Calculated properties

According to r²SCAN, CaFeCoSi2 [I-4m2] has a DOS within ~0.4 eV of E$_F$ of 0.583 states/eV per atom, a highest phonon frequency at q = 0 for the cell used in the calculation of 425.5 1/cm and a ΔE$_{mix}$ vs. I4/mmm CaFe$_2$Si$_2$ and I4/mmm CaCo$_2$Si$_2$ of 36.85 meV/atom.
According to HSE06, Na$_2$Be$_2$AsP [C2/m, no. 12] has a m$_e$* of 0.53 mₑ.